According to HSE12s, gallium diiodide (GaI2) in C2, #5 has a calculated energy band gap of 3.44 eV.
At the r2SCAN+rVV10 level, the (110) surface of CoPt2Ni in Pmm2 (4.3 Å film) shows a total magnetic moment per atom of 1.01 μB per atom.
According to HSE06, TaSnSe2 (11-20) in P6_3/mmc, #194 (t_film = 6.8 Å) (remark: doubtful) has a work function of 4.36 eV.
According to PET-MAD-S 1.6 (machine-learned potential), La3Bi7 in Cmmm, #65 has a formation energy per atom of -0.74 eV/atom.
At the LDA level, CoNi (11-20) in P-6m2, #187 (t_film = 7.3 Å) (remark: doubtful: it includes the strain energy of another functional's geometry) shows a γ_surf of 3.53 J/m².
At the GGA-PBEsol level, a neutral Ge antisite on the vanadium site (site 2 of 3) in V7Ge in I4/mmm, #139 (periodic cell with 32 atoms) shows a DOS near E_F (about ±0.4 eV) of 1.064 states/eV per atom.
At the SG4 level, Cl substituting for Se (site 2 of 2) in Sc4Se3S in Cmmm (1 in 12) shows a DOS near E_F (about ±0.4 eV) of 0.534 states/eV per atom.
According to r²SCAN, K3ScH4F2 in P-1, #2 (remark: doubtful: the cell and its end members may not have kept one structure) has an enthalpy of mixing ΔH_mix from the C2/m end members K3ScF6 and K3ScH6 of -1.611 meV atom⁻¹.
At the r²SCAN level, ScIn2GaN4 (010) in C2/m, #12 (t_film = 8.0 Å) shows a γ_surf of 2.12 J/m².
According to HSE06, Ca incorporated on the Lu sublattice in scheelite lutetium orthovanadate (substituted fraction x = 1/4) (remark: doubtful: it includes the strain energy of another functional's geometry) has a substitution energy E_sub of 4.64 eV.
According to HSE12s, YHfCu4 (101) in P4/mmm, #123 (t_film = 9.3 Å) has a DOS near E_F (about ±0.2 eV) of 0.584 states/eV per atom.
At the r²SCAN level, a neutral Zn vacancy defect (site 5 of 5) in ordered Cd0.375Zn0.625Se in Pmm2, #25 (periodic cell with 32 atoms) (remark: doubtful: the moment doesn't fit the electron count, so bands are partly filled on this k-mesh) shows a calculated widest band gap in the vicinity of the Fermi level of 1.093 eV and a calculated ε(lowest unoccupied) − ε(highest occupied) of 0.000 eV.
According to HISS, Au4Sn in I4/m, #87 has a calculated energy band gap of 0.00 eV.
According to MS-PBEl, W substituting for Zr in Y3Zr2N4 in P-3m1 (1 in 8) (remark: doubtful: it includes the strain energy of another functional's geometry) has a substitution energy E_sub of 4.01 eV.
According to optB86b-vdW, Pt2SnBi (11-20) in P-6m2, #187 (t_film = 6.4 Å) has a work function of 4.58 eV.
At the HISS+SOC level, an ultrathin sheet of TaGaOCl4 in C2, #5 (2 ML) shows an electron affinity of 4.73 eV.
At the HSE06 level, MgS in F-43m shows a calculated energy band gap of 4.54 eV.
At the mBEEF level, Sc2HfIn in P4/mmm, #123 shows a DOS near E_F (about ±0.2 eV) of 0.882 states/eV per atom and an average v_F of 3.389 10⁵ m/s.
According to HSEsol, the (100) surface of Zn2SnGeAs4 in I-4 (11.5 Å film) has an ionization potential of 5.41 eV.
At the HSE06 level, a neutral Ga vacancy defect (site 4 of 4) in Ga4AlBP6 in P3m1, #156 (periodic cell with 48 atoms) shows a calculated widest band gap in the vicinity of the Fermi level of 0.991 eV and a calculated ε(lowest unoccupied) − ε(highest occupied) of 0.000 eV.
According to r²SCAN, H incorporated on the O sublattice in Rb3WO3F3 in R3, #146 (substituted fraction x = 1/9) has a net spin magnetisation per cell of 1 Bohr magnetons.
According to r2SCAN+D3(BJ), a neutral V-on-Zn antisite in V2ZnN in R-3m (28-atom cell) has a DOS near E_F (about ±0.4 eV) of 0.584 states/eV per atom.
At the r²SCAN level, a (101) film of CrAl4 (about 12 Å thick ({215} on the underlying tetragonal axes), with Au for the outermost Al) (remark: doubtful) shows a work function of 4.55 eV.
At the HSE06 level, Na3LiB4C4 in P-6m2, #187 shows a conduction-band effective mass of 0.29 m_0.
According to LDA, a neutral Sr-on-Pt antisite in BaSrPtZn in R3m (28-atom cell) has a DOS near E_F (about ±0.4 eV) of 0.684 states/eV per atom.
According to r²SCAN, Mg3PtPd2Ga3 in P-62m, #189 (remark: doubtful) has a DOS near E_F (about ±0.2 eV) of 0.271 states/eV per atom.
According to GGA-PBEsol, a neutral P antisite on the Al site in In3AlP2As2 in P3m1, #156 (32-atom supercell, elemental reference states) has a defect formation energy of 2.30 eV.
According to r²SCAN, CaCu3SiGe3O12 in R-3, #148 (remark: doubtful) has a hole effective mass (harmonic mean over directions) of 5.131 m_0.
According to GGA-PBEsol, cadmium tin phosphide (CdSnP2) in P-4m2, #115 has a V/N of 24.9 Å^3/atom.
At the HSE06 level, neutral O at an interstitial site in half-Heusler GdNiBi (24-atom supercell, elemental reference states) (remark: doubtful: it includes the strain energy of another functional's geometry) shows a defect formation energy of -1.11 eV.
According to HSE06, BaIr2BAs (100) in I4mm, #107 (t_film = 7.9 Å) has a work function of 3.80 eV.
According to r²SCAN, AlGa3As3Sb in Cm, #8 has a V/N of 24.3 Å^3/atom.